DFT results

DFT-r2SCAN predicts that Ag(Cu) in MnCuO2 (P-1) (1-in-8 replacement) has a total spin moment per cell of 0.000 μ_B and a maximum site-projected spin moment of 3.669 μ_B.

PET-OMat-S (machine-learned potential) gives SnPbSTe (R3m) an average volume per atom of 30 Å³/atom.

DFT-PBEsol predicts that TiAl (Pmmm) has a heat of formation of -0.2 eV per atom. When TiAl (P4/mmm) is measured, the formation enthalpy is -0.39 eV/atom.

DFT-PBEsol gives a NbZrHfN3(11-20) slab (P3m1) (9.5 Å slab) a surface energy γ of 2.7 J/m².

optB88-vdW gives the (100) surface of HfO2 (P42/nmc) (9.0 Å film) (remark: doubtful: it includes the strain energy of another functional's geometry) a surface energy γ of 1.8 J/m².

DFT-PBEsol gives Zn4Se2STe (Pm) an electron effective mass of 0.10 m_0.

DFT-PBEsol gives Pt4Ir (I4/m) a density of electronic states g(E) within roughly 0.4 eV on either side of the Fermi level of 1.463 states/eV per atom.

DFT (LDA) gives a free-standing 2D crystal of ordered PtS0.5Te0.5 (R3m) (3L) a cleavage energy Ecl of 0.7 J/m².